{"compound": "CuPt-ordered GaAlAs2", "space_group": "R3m", "method": "r²SCAN", "r2SCAN-BTE phonon thermal conductivity at 300 K, maximised over all directions [W/m·K]": 46.25, "average lattice thermal conductivity κ_L at 300 K without isotope scattering (Boltzmann transport equation, r2SCAN) [W/m·K]": 44.79, "fractional four-phonon contribution to the inverse lifetime of heat-carrying phonons at 300 K from Boltzmann transport theory at the r2SCAN level [%]": 10.1, "phonon MFP at 50% of cumulative κ_L at 300 K from the Boltzmann transport equation with r2SCAN [nm]": 189.8, "a-axis lattice thermal conductivity at 300 K (r2SCAN, phonon BTE) [W/m·K]": 46.25, "r2SCAN lattice thermal conductivity κ_L in the b direction at 300 K from the phonon Boltzmann equation [W/m·K]": 46.25, "expt.": "Al0.5Ga0.5As (alloy, F-43m): thermal conductivity = 11 W/(m K) (alloy)"}
{"compound": "BCaGaO4", "space_group": "Ccc2", "system": "temperature: 300, grain: 20", "method": "r²SCAN", "r2SCAN-BTE phonon thermal conductivity at 300 K, maximised over all directions [W/m·K]": 4.08, "average lattice thermal conductivity κ_L at 300 K without isotope scattering (Boltzmann transport equation, r2SCAN) [W/m·K]": 3.45, "fractional four-phonon contribution to the inverse lifetime of heat-carrying phonons at 300 K from Boltzmann transport theory at the r2SCAN level [%]": 16.1, "phonon MFP at 50% of cumulative κ_L at 300 K from the Boltzmann transport equation with r2SCAN [nm]": 41.3, "a-axis lattice thermal conductivity at 300 K (r2SCAN, phonon BTE) [W/m·K]": 3.28, "r2SCAN lattice thermal conductivity κ_L in the b direction at 300 K from the phonon Boltzmann equation [W/m·K]": 2.95}
{"compound": "sodium tin oxide (Na8SnO6)", "space_group": "P6_3cm", "method": "r²SCAN", "r2SCAN-BTE phonon thermal conductivity at 300 K, maximised over all directions [W/m·K]": 3.16}
{"compound": "ordered Cd0.5Zn0.5Se0.5S0.5", "space_group": "R3m", "method": "r2SCAN+rVV10", "r2SCAN-BTE phonon thermal conductivity at 300 K, maximised over all directions [W/m·K]": 5.58}
{"compound": "xenotime-type AsDyO4", "method": "r²SCAN", "r2SCAN-BTE phonon thermal conductivity at 300 K, maximised over all directions [W/m·K]": 12.97}
{"compound": "Cs2HfO12Te3", "space_group": "R-3m", "method": "r²SCAN", "r2SCAN-BTE phonon thermal conductivity at 300 K, maximised over all directions [W/m·K]": 5.08}
{"compound": "CuZn2AlTe4", "space_group": "I-42m", "method": "r²SCAN", "r2SCAN-BTE phonon thermal conductivity at 300 K, maximised over all directions [W/m·K]": 11.29}
{"compound": "orthorhombic S2Si", "method": "r2SCAN+rVV10", "r2SCAN-BTE phonon thermal conductivity at 300 K, maximised over all directions [W/m·K]": 35.25}
{"compound": "ordered Cd0.2Zn0.8Se0.8S0.2", "space_group": "R3m", "system": "temperature: 300", "method": "r²SCAN", "r2SCAN-BTE phonon thermal conductivity at 300 K, maximised over all directions [W/m·K]": 11.56, "average lattice thermal conductivity κ_L at 300 K without isotope scattering (Boltzmann transport equation, r2SCAN) [W/m·K]": 10.80, "four-phonon contribution to the total scattering rate of heat-carrying phonons at 300 K (r2SCAN) [%]": 17.6, "phonon MFP at 50% of cumulative κ_L at 300 K from the Boltzmann transport equation with r2SCAN [nm]": 100.5, "a-axis lattice thermal conductivity at 300 K (r2SCAN, phonon BTE) [W/m·K]": 11.56, "r2SCAN lattice thermal conductivity κ_L in the b direction at 300 K from the phonon Boltzmann equation [W/m·K]": 11.56}
{"compound": "SiTe4Zn2", "space_group": "I-42m", "method": "r²SCAN", "r2SCAN-BTE phonon thermal conductivity at 300 K, maximised over all directions [W/m·K]": 6.91}
{"compound": "HoOF", "space_group": "R-3m", "method": "r²SCAN", "r2SCAN-BTE phonon thermal conductivity at 300 K, maximised over all directions [W/m·K]": 7.50}
{"compound": "ZnSb4O9", "space_group": "P2/c", "method": "r²SCAN", "r2SCAN-BTE phonon thermal conductivity at 300 K, maximised over all directions [W/m·K]": 4.49}
{"compound": "Cu2MgSe4Si", "space_group": "Pmn2_1", "method": "r²SCAN", "r2SCAN-BTE phonon thermal conductivity at 300 K, maximised over all directions [W/m·K]": 3.74, "average lattice thermal conductivity κ_L at 300 K without isotope scattering (Boltzmann transport equation, r2SCAN) [W/m·K]": 3.57, "fractional four-phonon contribution to the inverse lifetime of heat-carrying phonons at 300 K from Boltzmann transport theory at the r2SCAN level [%]": 13.5, "phonon MFP at 50% of cumulative κ_L at 300 K from the Boltzmann transport equation with r2SCAN [nm]": 130.9, "a-axis lattice thermal conductivity at 300 K (r2SCAN, phonon BTE) [W/m·K]": 3.74, "r2SCAN lattice thermal conductivity κ_L in the b direction at 300 K from the phonon Boltzmann equation [W/m·K]": 3.08}
{"compound": "barium yttrium selenide (BaY2Se4)", "space_group": "Pnma", "method": "r2SCAN+rVV10", "r2SCAN-BTE phonon thermal conductivity at 300 K, maximised over all directions [W/m·K]": 4.08}
{"compound": "copper beryllium gallium selenide (CuBe2GaSe4)", "space_group": "I-4", "system": "temperature: 300", "method": "r²SCAN", "r2SCAN-BTE phonon thermal conductivity at 300 K, maximised over all directions [W/m·K]": 14.62, "average lattice thermal conductivity κ_L at 300 K without isotope scattering (Boltzmann transport equation, r2SCAN) [W/m·K]": 14.92, "fractional four-phonon contribution to the inverse lifetime of heat-carrying phonons at 300 K from Boltzmann transport theory at the r2SCAN level [%]": 7.9, "phonon MFP at 50% of cumulative κ_L at 300 K from the Boltzmann transport equation with r2SCAN [nm]": 254.3, "a-axis lattice thermal conductivity at 300 K (r2SCAN, phonon BTE) [W/m·K]": 14.62, "r2SCAN lattice thermal conductivity κ_L in the b direction at 300 K from the phonon Boltzmann equation [W/m·K]": 14.62}
{"compound": "ordered CdTe0.2Se0.8", "space_group": "P3m1", "method": "r2SCAN+rVV10", "r2SCAN-BTE phonon thermal conductivity at 300 K, maximised over all directions [W/m·K]": 3.32}
{"compound": "P2SiZn", "space_group": "P-4m2", "system": "temperature: 300", "method": "r²SCAN", "r2SCAN-BTE phonon thermal conductivity at 300 K, maximised over all directions [W/m·K]": 45.53, "average lattice thermal conductivity κ_L at 300 K without isotope scattering (Boltzmann transport equation, r2SCAN) [W/m·K]": 41.22, "fractional four-phonon contribution to the inverse lifetime of heat-carrying phonons at 300 K from Boltzmann transport theory at the r2SCAN level [%]": 6.2, "phonon MFP at 50% of cumulative κ_L at 300 K from the Boltzmann transport equation with r2SCAN [nm]": 313.1, "a-axis lattice thermal conductivity at 300 K (r2SCAN, phonon BTE) [W/m·K]": 45.53, "r2SCAN lattice thermal conductivity κ_L in the b direction at 300 K from the phonon Boltzmann equation [W/m·K]": 45.53}
{"compound": "lithium rhodium hafnium oxide (LiRhHfO4)", "space_group": "Imma", "method": "r²SCAN", "r2SCAN-BTE phonon thermal conductivity at 300 K, maximised over all directions [W/m·K]": 14.87}
{"compound": "GeIn2MgN4", "space_group": "I-42m", "method": "r²SCAN", "r2SCAN-BTE phonon thermal conductivity at 300 K, maximised over all directions [W/m·K]": 63.94}
{"compound": "lanthanum bismuth selenide (LaBiSe)", "space_group": "P4/nmm", "system": "temperature: 300, grain: 20", "method": "r²SCAN", "remark": "without scattering by electrons", "r2SCAN-BTE phonon thermal conductivity at 300 K, maximised over all directions [W/m·K]": 5.33, "average lattice thermal conductivity κ_L at 300 K without isotope scattering (Boltzmann transport equation, r2SCAN) [W/m·K]": 3.97, "a-axis lattice thermal conductivity at 300 K (r2SCAN, phonon BTE) [W/m·K]": 1.41, "r2SCAN lattice thermal conductivity κ_L in the b direction at 300 K from the phonon Boltzmann equation [W/m·K]": 5.33, "lattice thermal conductivity along [001] at 300 K obtained by solving the BTE with r2SCAN force constants [W/m·K]": 5.06}
{"compound": "ordered In0.125Ga0.875As", "space_group": "F-43m", "method": "r2SCAN+rVV10", "r2SCAN-BTE phonon thermal conductivity at 300 K, maximised over all directions [W/m·K]": 25.20, "increase in lattice thermal conductivity on isotopic purification at 300 K (dispersion-corrected r2SCAN) [%]": 1.15}
{"compound": "silver beryllium tin telluride (Ag2BeSnTe4)", "space_group": "I-4", "system": "temperature: 300", "method": "r²SCAN", "r2SCAN-BTE phonon thermal conductivity at 300 K, maximised over all directions [W/m·K]": 1.70, "average lattice thermal conductivity κ_L at 300 K without isotope scattering (Boltzmann transport equation, r2SCAN) [W/m·K]": 1.70, "fractional four-phonon contribution to the inverse lifetime of heat-carrying phonons at 300 K from Boltzmann transport theory at the r2SCAN level [%]": 23.5, "phonon MFP at 50% of cumulative κ_L at 300 K from the Boltzmann transport equation with r2SCAN [nm]": 75.2, "a-axis lattice thermal conductivity at 300 K (r2SCAN, phonon BTE) [W/m·K]": 1.70, "r2SCAN lattice thermal conductivity κ_L in the b direction at 300 K from the phonon Boltzmann equation [W/m·K]": 1.70}
{"compound": "CaBiO3", "space_group": "R3", "method": "r²SCAN", "r2SCAN-BTE phonon thermal conductivity at 300 K, maximised over all directions [W/m·K]": 3.81}
{"compound": "wurtzite InP", "system": "temperature: 300, grain: 2", "method": "r2SCAN+rVV10", "r2SCAN-BTE phonon thermal conductivity at 300 K, maximised over all directions [W/m·K]": 59.84, "average lattice thermal conductivity κ_L at 300 K without isotope scattering (Boltzmann transport equation, r2SCAN) [W/m·K]": 58.62, "fractional four-phonon contribution to the inverse lifetime of heat-carrying phonons at 300 K from Boltzmann transport theory at the r2SCAN level [%]": 32.4, "phonon MFP at 50% of cumulative κ_L at 300 K from the Boltzmann transport equation with r2SCAN [nm]": 554.1, "a-axis lattice thermal conductivity at 300 K (r2SCAN, phonon BTE) [W/m·K]": 57.46, "r2SCAN lattice thermal conductivity κ_L in the b direction at 300 K from the phonon Boltzmann equation [W/m·K]": 57.46, "expt.": "InP (phase not stated): thermal conductivity = 0.68 W/(cm K) (polycrystal, 298 K, n-type, n = 6.3e16 cm-3 at 77 K)"}